Q: What does ωB97M-V/SMD//B3LYP-D4 give for the first transition state in the aqueous cleavage of the Ge-Ge bond of GeH3-GeH3 (a cluster model of germanium) by NH2O⁻ (3 further explicit waters, etchant at 1 mol/L, direct path with no adduct; at this point: Ge-O forms and Ge-Ge breaks) (remark: the vibrations don't confirm a saddle)?
A: The Ge–Ge(leaving group) Wiberg bond index is 0.11, the IAO charge on the central Ge atom is 0.76 e, the IAO partial charge of the leaving germanium atom is -0.43 e and the Wiberg index of the developing Ge···O bond is 0.63.